Calculated properties

Formula & Symmetry & System & Method & Remark & Effective mass of electrons [m_0] \\
\hline
monoclinic Y5InN6 & C2/m & - & DFT (PBEsol) & - & 0.25 \\
cubic Li5BiO & F-43m & under an applied pressure of 8 GPa & PBE+D3(BJ)+SOC & doubtful: the gap is so narrow that the bands may be inverted & 0.05 \\